Ca3GaGe3 in Imm2 by r2SCAN meta-GGA -> B_0 53 GPa
triclinic V2CoO6 by r²SCAN+U -> B_0 100 GPa
tetragonal Sn4FeMg in I4/mcm by r2SCAN meta-GGA -> B_0 56 GPa
CsYMo2O8 in P2/c by r2SCAN meta-GGA -> B_0 39 GPa
YTa3O9 in P21 by r2SCAN meta-GGA -> B_0 148 GPa
TlZr2N MAX phase by r2SCAN meta-GGA -> B_0 138 GPa
tetragonal Ga5CoY in P4/mmm by r2SCAN meta-GGA -> B_0 96 GPa
tetragonal PdLaSb2 in P4/nmm by r2SCAN meta-GGA -> B_0 68 GPa
Na2W2O7 in Cmc21 by r2SCAN meta-GGA -> B_0 88 GPa
Mn5Ga2Si in I4/mmm by r2SCAN meta-GGA -> B_0 127 GPa
spinel MgRh2O4 in Fd-3m by r²SCAN+rVV10 -> B_0 193 GPa
orthorhombic PbCu2Y2 in Cmmm by r2SCAN meta-GGA -> B_0 73 GPa